MgCd₂O₃ (Cmc2₁, No. 36)
functional: r2SCAN meta-GGA
formation energy: -1.74 eV/atom

CaPtAl (Pnma)
functional: the Boltzmann equation for a metal (r2SCAN, scaled by Ziman's formula, with PBEsol's spin-orbit correction)
phonon-limited resistivity at 77 K by Ziman's formula in r2SCAN, with any correction for spin-orbit coupling: 5.48 μΩ cm

Y₄Ni₃Ge (Pmm2, No. 25)
functional: revTPSS
magnetic moment: 0.00 μB/atom

La₄CoNi (Pmc2₁, No. 26)
functional: r2SCAN meta-GGA
mean linear thermal expansion at 300 K in the full quasi-harmonic approximation by r2SCAN: 7.8 10⁻⁶/K
share of the positive part of the expansion at 300 K that modes with a negative Grüneisen parameter cancel, by r2SCAN: 12 %
thermal stress on silicon for each kelvin (from the expansion by r2SCAN): 0.30 MPa/K

YNi₂Ga₅(103) slab (Immm, No. 71), spin polarization neglected
functional: r2SCAN meta-GGA
work function: 4.32 eV

MgCd3S4 (P-43m)
functional: full matrix elements in PBEsol, on HSE06's bands
electron mobility from full matrix elements: 290 cm²/(V s)
hole mobility from full matrix elements: 22 cm²/(V s)

Ca₃Ir₄Ge₄ (I4̄3m, No. 217)
functional: the Boltzmann equation for a metal (r2SCAN, scaled by Ziman's formula, with PBEsol's spin-orbit correction)
phonon-limited resistivity at 77 K by Ziman's formula in r2SCAN, with any correction for spin-orbit coupling: 35.18 μΩ cm

BaCuScS₃(011) slab (Cmcm, No. 63)
functional: r2SCAN meta-GGA
surface energy: 0.57 J/m2

CoSn(PO4)2 (C2/m)
functional: r2SCAN+U
shear modulus: 61 GPa
Young's modulus: 150 GPa

Sc₂MgSi₂ (P4/mbm, No. 127)
functional: r2SCAN meta-GGA
formation energy: -0.71 eV/atom

Au₂SiS₃ (P2₁/c, No. 14)
functional: r2SCAN+rVV10, quasi-harmonic to first order
remark: relaxed again to an a axis 10% shorter than its try's
mean Grüneisen parameter at 300 K by r2SCAN: 0.67

CuAl5 (P4/mmm)
functional: anisotropic Eliashberg theory in r2SCAN
superconducting temperature by anisotropic Eliashberg theory in r2SCAN, with any correction for spin-orbit coupling: 0.4 K